- GaHSiSr (P3m1), aluminum-on-gallium substitution, substituted fraction x = 1/9: r2SCAN (remark: doubtful) average distance from the dopant site to its nearest neighbor 1.731 Å
- CsInBr3 (P-1), S substituting for Br (site 1 of 3), 1 in 18: PBEsol (remark: doubtful: the cells may differ in a second way, such as a distortion that only some of them made, so their differences needn't come from the stated change) average distance from the dopant site to its nearest neighbor 2.424 Å
- CaV2O5 (P21/m), Ag substituting for V, 1 in 8: HSE06 average distance from the dopant site to its nearest neighbor 2.086 Å, change in average atomic volume 1.840 %
- CCuNS (P63mc), bismuth-on-copper substitution, substituted fraction x = 1/8: PBEsol average distance from the dopant site to its nearest neighbor 2.414 Å